DFT results

formula  space group  system  method  remark  result
4H-SiC  P63mc  Cl on C's site next to P on C's site  HSE06  -  (+3/+2) CTL above the VBM 1.70 eV; (+3/+2) CTL below the CBM 1.44 eV; (+2/+1) CTL above the VBM 2.38 eV; (+2/+1) CTL below the CBM 0.76 eV; (+1/0) CTL above the VBM 2.49 eV; (+1/0) CTL below the CBM 0.65 eV
αII-VO(PO4)  -  fluorine substituting for oxygen (F(O)), site 8g at 0.05 0.73 0.78  HSE06  further charges may be stable  (+1/0) CTL above the VBM 1.92 eV; (+1/0) CTL below the CBM 1.18 eV
SrLaAsSe  R3m, rhombohedral  antisite selenium on the arsenic sublattice (Se(As))  HSE06  -  (+1/0) CTL above the VBM 1.35 eV; (+1/0) CTL below the CBM 0.02 eV
bridgmanite (MgSiO3)  Pnma  Mg vacancy  r2SCAN with HSE06 band edges  further charges may be stable  (+3/+2) CTL above the VBM 0.47 eV; (+3/+2) CTL below the CBM 7.47 eV; (−1/−2) CTL above the VBM 2.14 eV; (−1/−2) CTL below the CBM 5.80 eV